Relaxed structures from a DFT study of these cases, among others:
- the reaction 1/2 O2(g) → O(surface) on initially bare Pt(111), after adsorbing 1.2 O per nm²
- the reaction O(g) → O(surface) on initially bare Pt(111), after adsorbing 1.2 O per nm²
- the reaction H2O(g) → O(surface) + H2(g) on initially bare Pt(111), after adsorbing 1.2 O per nm²
- the removal of one surface atom as Pt(g) on initially bare Pt(111), after adsorbing 1.2 O per nm²
- the removal of one surface atom as Pt(g) on bare Pt(111)
- the reaction 1/2 O2(g) → O(surface) on initially bare Pt(111), after adsorbing 3.7 O per nm²
- the reaction O(g) → O(surface) on initially bare Pt(111), after adsorbing 3.7 O per nm²
- the reaction H2O(g) → O(surface) + H2(g) on initially bare Pt(111), after adsorbing 3.7 O per nm²

They can include metastable forms and reference structures, such as a clean host or a free molecule. Learned potentials proposed many of the starting structures, and made any amorphous part.

The surface at one coverage (OPt60, net moment 10.9 μB), relaxed in r2SCAN+rVV10 with the first 24 atoms held:
61
Lattice="9.615 0 0 -4.8075 8.3268 0 0 0 29" pbc="T T F"
Pt 3.205 0 2
Pt 8.012 0 2
Pt 0.801 1.388 2
Pt 5.609 1.388 2
Pt -1.603 2.776 2
Pt 3.205 2.776 2
Pt 0.801 4.163 2
Pt 5.609 4.163 2
Pt -1.603 5.551 2
Pt 3.205 5.551 2
Pt -4.006 6.939 2
Pt 0.801 6.939 2
Pt 1.603 0 4.266
Pt 6.41 0 4.266
Pt -0.801 1.388 4.266
Pt 4.006 1.388 4.266
Pt 1.603 2.776 4.266
Pt 6.41 2.776 4.266
Pt -0.801 4.163 4.266
Pt 4.006 4.163 4.266
Pt -3.205 5.551 4.266
Pt 1.603 5.551 4.266
Pt -0.801 6.939 4.266
Pt 4.006 6.939 4.266
Pt 9.614 -0.001 6.521
Pt 2.403 1.388 6.515
Pt 7.209 1.386 6.516
Pt 0 2.776 6.515
Pt 4.806 2.774 6.509
Pt 2.409 4.172 6.516
Pt 7.216 4.152 6.517
Pt -0.001 5.55 6.509
Pt 4.807 5.549 6.515
Pt -2.405 6.936 6.516
Pt 2.401 6.938 6.515
Pt -0.013 8.325 6.517
Pt 0.796 1.38 8.775
Pt 5.596 1.378 8.751
Pt 8.025 2.744 8.801
Pt 3.201 2.783 8.751
Pt 0.808 4.165 8.751
Pt 5.615 4.154 8.751
Pt -1.605 5.536 8.751
Pt 3.218 5.575 8.801
Pt 0.789 6.941 8.751
Pt 5.604 6.939 8.774
Pt -1.637 8.323 8.802
Pt 3.206 8.323 8.775
Pt 1.613 2.797 11.04
Pt 6.421 5.516 11.039
Pt 1.565 8.32 11.04
Pt 4.016 1.401 11.056
Pt 8.753 1.476 11.122
Pt 6.38 2.772 11.056
Pt 4.011 4.134 11.056
Pt -0.796 4.179 11.056
Pt 1.573 5.542 11.056
Pt 3.947 6.839 11.12
Pt -0.791 6.912 11.056
Pt -3.1 8.32 11.121
O 4.804 8.322 12.198

The surface at one coverage (O3Pt60), relaxed in r2SCAN+rVV10 with the first 24 atoms held:
63
Lattice="9.615 0 0 -4.8075 8.3268 0 0 0 29" pbc="T T F"
Pt 3.205 0 2
Pt 8.012 0 2
Pt 0.801 1.388 2
Pt 5.609 1.388 2
Pt -1.603 2.776 2
Pt 3.205 2.776 2
Pt 0.801 4.163 2
Pt 5.609 4.163 2
Pt -1.603 5.551 2
Pt 3.205 5.551 2
Pt -4.006 6.939 2
Pt 0.801 6.939 2
Pt 1.603 0 4.266
Pt 6.41 0 4.266
Pt -0.801 1.388 4.266
Pt 4.006 1.388 4.266
Pt 1.603 2.776 4.266
Pt 6.41 2.776 4.266
Pt -0.801 4.163 4.266
Pt 4.006 4.163 4.266
Pt -3.205 5.551 4.266
Pt 1.603 5.551 4.266
Pt -0.801 6.939 4.266
Pt 4.006 6.939 4.266
Pt 4.812 0.009 6.522
Pt 2.403 1.387 6.519
Pt 7.2 1.387 6.522
Pt 0.005 2.785 6.522
Pt 4.812 2.766 6.522
Pt 2.392 4.163 6.522
Pt 7.21 4.162 6.519
Pt 0.005 5.541 6.522
Pt 4.812 5.56 6.522
Pt -2.415 6.938 6.522
Pt 2.403 6.938 6.519
Pt 4.812 8.317 6.522
Pt 3.203 0 8.755
Pt 0.801 1.386 8.755
Pt 3.202 2.771 8.756
Pt 8.01 2.775 8.755
Pt 5.609 4.162 8.755
Pt -1.606 5.547 8.756
Pt 3.203 5.551 8.755
Pt 0.801 6.937 8.755
Pt 3.202 8.322 8.756
Pt 5.607 1.386 8.89
Pt 0.8 4.162 8.89
Pt 5.607 6.937 8.89
Pt 8.811 1.385 11.004
Pt 4.004 4.16 11.004
Pt -0.804 6.936 11.004
Pt 6.381 0.043 11.13
Pt 4.057 1.385 11.13
Pt 6.382 2.728 11.127
Pt 1.574 2.819 11.13
Pt -0.751 4.16 11.13
Pt 1.574 5.504 11.127
Pt 6.381 5.595 11.13
Pt 4.057 6.936 11.13
Pt -3.233 8.279 11.127
O 2.401 1.385 12.285
O 7.209 4.161 12.285
O 2.401 6.937 12.285

The surface at one coverage (O4Pt60), relaxed in r2SCAN+rVV10 with the first 24 atoms held:
64
Lattice="9.615 0 0 -4.8075 8.3268 0 0 0 29" pbc="T T F"
Pt 3.205 0 2
Pt 8.012 0 2
Pt 0.801 1.388 2
Pt 5.609 1.388 2
Pt -1.603 2.776 2
Pt 3.205 2.776 2
Pt 0.801 4.163 2
Pt 5.609 4.163 2
Pt -1.603 5.551 2
Pt 3.205 5.551 2
Pt -4.006 6.939 2
Pt 0.801 6.939 2
Pt 1.603 0 4.266
Pt 6.41 0 4.266
Pt -0.801 1.388 4.266
Pt 4.006 1.388 4.266
Pt 1.603 2.776 4.266
Pt 6.41 2.776 4.266
Pt -0.801 4.163 4.266
Pt 4.006 4.163 4.266
Pt -3.205 5.551 4.266
Pt 1.603 5.551 4.266
Pt -0.801 6.939 4.266
Pt 4.006 6.939 4.266
Pt 4.805 0.002 6.526
Pt 2.405 1.383 6.51
Pt 7.225 1.363 6.53
Pt 4.822 2.747 6.524
Pt -0.002 2.777 6.526
Pt -2.388 4.135 6.524
Pt 2.401 4.166 6.526
Pt 0.002 5.547 6.51
Pt 4.821 5.527 6.53
Pt -2.405 6.941 6.526
Pt 2.419 6.91 6.524
Pt -4.792 8.298 6.524
Pt 0.802 1.363 8.735
Pt 3.22 2.762 8.734
Pt -1.602 5.526 8.735
Pt 0.817 6.925 8.735
Pt 3.198 0.007 8.823
Pt 5.646 1.348 8.848
Pt 8.025 2.719 8.848
Pt 5.644 4.096 8.766
Pt 0.795 4.17 8.823
Pt 3.243 5.512 8.848
Pt 5.621 6.882 8.848
Pt 3.24 8.259 8.766
Pt 1.642 2.7 11.015
Pt -0.762 6.864 11.015
Pt 3.963 1.266 11.122
Pt -0.783 1.392 11.056
Pt -0.678 4.136 11.123
Pt 3.986 4.149 11.056
Pt 1.559 5.429 11.122
Pt -3.187 5.556 11.056
Pt -3.082 8.299 11.122
Pt 1.583 8.312 11.056
Pt 6.479 2.652 11.214
Pt 4.075 6.816 11.214
O 0.076 0.035 12.27
O 4.735 2.726 12.269
O -2.328 4.198 12.27
O 2.331 6.889 12.269

The surface at one coverage (O6Pt60), relaxed in r2SCAN+rVV10 with the first 24 atoms held:
66
Lattice="9.615 0 0 -4.8075 8.3268 0 0 0 29" pbc="T T F"
Pt 3.205 0 2
Pt 8.012 0 2
Pt 0.801 1.388 2
Pt 5.609 1.388 2
Pt -1.603 2.776 2
Pt 3.205 2.776 2
Pt 0.801 4.163 2
Pt 5.609 4.163 2
Pt -1.603 5.551 2
Pt 3.205 5.551 2
Pt -4.006 6.939 2
Pt 0.801 6.939 2
Pt 1.603 0 4.266
Pt 6.41 0 4.266
Pt -0.801 1.388 4.266
Pt 4.006 1.388 4.266
Pt 1.603 2.776 4.266
Pt 6.41 2.776 4.266
Pt -0.801 4.163 4.266
Pt 4.006 4.163 4.266
Pt -3.205 5.551 4.266
Pt 1.603 5.551 4.266
Pt -0.801 6.939 4.266
Pt 4.006 6.939 4.266
Pt 0.014 0.016 6.517
Pt 4.823 0.009 6.515
Pt 2.425 1.397 6.522
Pt 7.224 1.394 6.543
Pt 0.014 2.778 6.52
Pt -2.393 4.156 6.512
Pt 0.03 5.551 6.519
Pt 4.824 5.56 6.515
Pt 2.421 6.948 6.529
Pt -2.393 6.96 6.502
Pt 4.823 2.78 6.555
Pt 2.432 4.17 6.562
Pt -1.599 5.545 8.698
Pt 0.863 1.446 8.767
Pt 5.673 1.399 8.831
Pt -1.611 2.804 8.832
Pt 5.588 4.124 8.838
Pt 0.843 4.211 8.825
Pt -3.979 6.923 8.751
Pt 0.884 6.908 8.802
Pt -1.528 8.326 8.789
Pt 3.261 8.315 8.782
Pt 3.258 2.814 8.857
Pt 3.224 5.504 8.864
Pt 6.481 0.027 11.023
Pt 3.947 1.25 11.017
Pt -0.732 1.35 11.031
Pt 1.593 2.698 11.042
Pt -0.8 4.068 11.015
Pt 6.373 5.562 10.956
Pt -0.797 6.887 10.955
Pt 4.054 6.907 11.006
Pt -3.213 8.293 11.004
Pt 6.619 2.64 11.633
O -0.233 5.526 12.346
O 4.811 2.246 12.503
O 2.224 3.873 12.523
Pt 4.204 4.128 12.524
O 6.177 4.402 12.574
Pt 1.686 5.822 12.557
O 3.656 6.032 12.769
O 1.448 7.704 12.824

The surface at one coverage (O9Pt60), relaxed in r2SCAN+rVV10 with the first 24 atoms held:
69
Lattice="9.615 0 0 -4.8075 8.3268 0 0 0 29" pbc="T T F"
Pt 3.205 0 2
Pt 8.012 0 2
Pt 0.801 1.388 2
Pt 5.609 1.388 2
Pt -1.603 2.776 2
Pt 3.205 2.776 2
Pt 0.801 4.163 2
Pt 5.609 4.163 2
Pt -1.603 5.551 2
Pt 3.205 5.551 2
Pt -4.006 6.939 2
Pt 0.801 6.939 2
Pt 1.603 0 4.266
Pt 6.41 0 4.266
Pt -0.801 1.388 4.266
Pt 4.006 1.388 4.266
Pt 1.603 2.776 4.266
Pt 6.41 2.776 4.266
Pt -0.801 4.163 4.266
Pt 4.006 4.163 4.266
Pt -3.205 5.551 4.266
Pt 1.603 5.551 4.266
Pt -0.801 6.939 4.266
Pt 4.006 6.939 4.266
Pt 4.767 0.008 6.52
Pt 9.576 0.011 6.53
Pt 2.352 1.394 6.54
Pt 7.168 1.395 6.535
Pt -0.044 2.777 6.526
Pt 4.766 2.787 6.519
Pt 2.349 4.158 6.541
Pt 7.176 4.184 6.534
Pt -0.041 5.543 6.543
Pt 4.769 5.571 6.507
Pt 2.356 6.934 6.536
Pt -2.449 6.966 6.548
Pt 7.861 0.016 8.799
Pt 3.088 0.067 8.822
Pt 0.652 1.404 8.849
Pt 5.577 1.405 8.836
Pt 3.104 2.782 8.802
Pt 7.9 2.827 8.814
Pt 5.553 4.143 8.767
Pt 3.077 5.52 8.787
Pt -1.675 5.634 8.801
Pt 0.768 6.983 8.829
Pt 5.461 6.975 8.829
Pt 0.709 4.205 8.875
Pt -0.724 7.057 10.917
Pt 4.115 1.402 10.95
Pt 8.623 1.415 11.001
Pt 4.055 4.129 10.957
Pt 6.312 5.452 10.956
Pt 3.792 6.911 10.973
Pt 1.331 2.764 11.118
Pt -0.844 4.298 11.062
Pt -3.624 8.283 11.357
O 2.366 1.338 12.116
O -2.451 6.887 12.082
O 2.46 3.972 12.206
Pt 1.291 5.494 12.225
O 5.363 4.499 12.533
Pt 6.414 0.075 12.687
O 5.18 1.628 12.695
Pt 6.62 3.033 12.702
O 2.785 6.791 12.7
O 0.176 7.057 12.702
O 7.824 1.452 12.825
O -1.472 4.172 12.889

The surface at one coverage (O12Pt60), relaxed in r2SCAN+rVV10 with the first 24 atoms held:
72
Lattice="9.615 0 0 -4.8075 8.3268 0 0 0 29" pbc="T T F"
Pt 3.205 0 2
Pt 8.012 0 2
Pt 0.801 1.388 2
Pt 5.609 1.388 2
Pt -1.603 2.776 2
Pt 3.205 2.776 2
Pt 0.801 4.163 2
Pt 5.609 4.163 2
Pt -1.603 5.551 2
Pt 3.205 5.551 2
Pt -4.006 6.939 2
Pt 0.801 6.939 2
Pt 1.603 0 4.266
Pt 6.41 0 4.266
Pt -0.801 1.388 4.266
Pt 4.006 1.388 4.266
Pt 1.603 2.776 4.266
Pt 6.41 2.776 4.266
Pt -0.801 4.163 4.266
Pt 4.006 4.163 4.266
Pt -3.205 5.551 4.266
Pt 1.603 5.551 4.266
Pt -0.801 6.939 4.266
Pt 4.006 6.939 4.266
Pt 2.388 1.343 6.518
Pt 7.247 1.379 6.533
Pt 4.832 2.732 6.5
Pt 0.042 2.779 6.532
Pt -2.357 4.153 6.518
Pt 2.432 4.152 6.528
Pt 4.801 5.519 6.528
Pt 0.016 5.569 6.531
Pt -2.429 6.903 6.532
Pt 2.395 6.954 6.546
Pt -0.012 8.29 6.533
Pt 4.783 8.321 6.53
Pt 5.604 1.39 8.741
Pt 3.194 2.789 8.744
Pt 5.598 4.177 8.744
Pt 3.169 0.023 8.795
Pt -1.609 2.814 8.795
Pt 0.794 4.122 8.791
Pt 3.227 5.507 8.816
Pt -3.973 6.922 8.79
Pt 0.79 1.381 8.866
Pt -1.597 5.555 8.866
Pt 0.809 6.92 8.874
Pt 3.212 8.307 8.873
O 3.412 2.395 10.682
O 5.831 3.792 10.682
Pt 6.295 0.194 11.015
Pt 8.574 1.501 11.017
Pt 1.604 5.527 10.994
Pt 4.021 6.922 10.994
Pt -0.784 7.201 11.017
Pt 2.088 0.941 11.164
Pt -1.864 4.211 11.164
Pt 4.094 4.006 11.672
O -0.043 4.542 11.881
O -3.917 7.857 11.881
O 2.328 4.323 12.488
O 4.702 5.695 12.489
Pt 0.887 2.979 12.641
Pt -3.028 6.271 12.641
O -0.865 1.906 12.947
O -1.223 7.251 12.947
O 6.061 0.601 12.979
Pt 4.072 0.935 13.129
Pt 6.765 2.49 13.129
O 2.104 1.394 13.174
O 4.796 2.791 13.234
O -2.264 4.424 13.175

The surface at one coverage (O18Pt60), relaxed in r2SCAN+rVV10 with the first 24 atoms held:
78
Lattice="9.615 0 0 -4.8075 8.3268 0 0 0 29" pbc="T T F"
Pt 3.205 0 2
Pt 8.012 0 2
Pt 0.801 1.388 2
Pt 5.609 1.388 2
Pt -1.603 2.776 2
Pt 3.205 2.776 2
Pt 0.801 4.163 2
Pt 5.609 4.163 2
Pt -1.603 5.551 2
Pt 3.205 5.551 2
Pt -4.006 6.939 2
Pt 0.801 6.939 2
Pt 1.603 0 4.266
Pt 6.41 0 4.266
Pt -0.801 1.388 4.266
Pt 4.006 1.388 4.266
Pt 1.603 2.776 4.266
Pt 6.41 2.776 4.266
Pt -0.801 4.163 4.266
Pt 4.006 4.163 4.266
Pt -3.205 5.551 4.266
Pt 1.603 5.551 4.266
Pt -0.801 6.939 4.266
Pt 4.006 6.939 4.266
Pt 2.416 1.429 6.513
Pt 7.217 1.39 6.518
Pt 0.016 2.803 6.512
Pt 7.193 4.159 6.486
Pt -0.004 5.531 6.548
Pt 4.809 5.59 6.536
Pt -2.414 6.953 6.508
Pt 2.444 6.962 6.522
Pt 0.001 8.325 6.485
Pt 0.041 0.064 6.574
Pt 4.794 2.763 6.581
Pt 2.435 4.215 6.55
Pt 5.576 4.095 8.749
Pt 0.75 6.898 8.7
Pt 3.237 0.027 8.774
Pt 8.116 0.106 8.819
Pt -1.611 2.818 8.781
Pt -1.614 5.564 8.79
Pt -3.966 7.067 8.838
Pt 0.821 1.428 8.886
Pt 5.629 1.356 8.866
Pt 3.303 2.806 8.877
Pt 0.778 4.271 8.851
Pt 3.253 5.654 8.918
O 1.647 2.877 10.015
Pt 6.277 5.47 10.716
Pt 1.728 7.95 10.714
Pt 4.235 7.048 11.366
O 1.073 1.601 12.402
O 2.624 4.299 12.4
O 5.908 4.317 12.438
O -2.095 7.105 12.424
O 4.248 1.556 12.472
O 7.432 1.594 12.452
O -0.554 4.335 12.479
O 0.98 7.158 12.482
Pt 4.238 5.247 13.222
Pt -3.75 8.035 13.18
Pt -0.544 2.48 13.319
Pt 1.053 5.251 13.318
Pt 2.671 8.049 13.278
Pt 2.655 2.484 13.351
Pt 5.838 2.468 13.382
Pt -2.135 5.264 13.377
Pt -0.58 8.074 13.411
O 9.092 0.571 14.081
O 2.709 6.199 14.102
O 5.804 6.221 14.097
O 1.058 3.419 14.217
O 7.463 3.4 14.25
O 2.677 0.683 14.293
O 4.246 3.367 14.28
O -0.55 6.186 14.258
O 5.749 0.712 14.356

The surface at one coverage (O24Pt60, net moment 0.4 μB), relaxed in r2SCAN+rVV10 with the first 24 atoms held:
84
Lattice="9.615 0 0 -4.8075 8.3268 0 0 0 29" pbc="T T F"
Pt 3.205 0 2
Pt 8.012 0 2
Pt 0.801 1.388 2
Pt 5.609 1.388 2
Pt -1.603 2.776 2
Pt 3.205 2.776 2
Pt 0.801 4.163 2
Pt 5.609 4.163 2
Pt -1.603 5.551 2
Pt 3.205 5.551 2
Pt -4.006 6.939 2
Pt 0.801 6.939 2
Pt 1.603 0 4.266
Pt 6.41 0 4.266
Pt -0.801 1.388 4.266
Pt 4.006 1.388 4.266
Pt 1.603 2.776 4.266
Pt 6.41 2.776 4.266
Pt -0.801 4.163 4.266
Pt 4.006 4.163 4.266
Pt -3.205 5.551 4.266
Pt 1.603 5.551 4.266
Pt -0.801 6.939 4.266
Pt 4.006 6.939 4.266
Pt 9.585 0 6.549
Pt 2.398 1.404 6.549
Pt 7.198 1.38 6.485
Pt -0.004 2.748 6.545
Pt 4.777 2.776 6.549
Pt -2.41 4.18 6.549
Pt 2.39 4.156 6.485
Pt 4.804 5.523 6.545
Pt -0.03 5.551 6.549
Pt -2.417 6.931 6.485
Pt 2.398 6.956 6.549
Pt -0.004 8.299 6.545
Pt 5.574 1.288 8.729
Pt 8.032 2.714 8.733
Pt 0.767 4.064 8.729
Pt 3.224 5.489 8.733
Pt 5.574 6.839 8.729
Pt -1.583 8.265 8.733
Pt 0.805 1.337 8.901
Pt 3.213 2.716 8.905
Pt 5.612 4.112 8.901
Pt -1.594 5.492 8.905
Pt 0.805 6.888 8.901
Pt 3.213 8.268 8.905
O 7.785 0.406 10.801
O 1.071 0.937 10.803
O 2.978 3.181 10.801
O 5.879 3.712 10.803
O -1.83 5.957 10.801
O 1.071 6.488 10.803
Pt 6.82 2.054 10.878
Pt 2.013 4.829 10.878
Pt -2.795 7.605 10.878
O -0.178 1.731 13.032
O 3.049 1.694 13.032
O 6.267 1.728 12.99
O -1.759 4.469 13.032
O 1.46 4.503 12.99
O 4.63 4.507 13.032
O 3.049 7.245 13.032
O -3.348 7.279 12.99
O -0.178 7.282 13.032
Pt 1.445 2.628 13.898
Pt 7.865 2.649 13.938
Pt 4.637 2.651 13.898
Pt -0.171 5.427 13.898
Pt 3.057 5.425 13.938
Pt 6.252 5.404 13.898
Pt -1.75 8.2 13.938
Pt 1.445 8.179 13.898
Pt 4.637 8.202 13.898
O 1.427 0.797 14.8
O 4.663 0.8 14.792
O 7.849 0.775 14.8
O -0.144 3.576 14.792
O 3.042 3.551 14.8
O 6.234 3.572 14.8
O -1.766 6.327 14.8
O 1.427 6.348 14.8
O 4.663 6.352 14.792
